Simulation summary

Compound; Symmetry; Case; Method; Substitution energy [eV]
hexagonal SrNi3Al2 intermetallic; P6/mmm; In_{Al} defect, 1 in 12; DFT (PBEsol); 0.84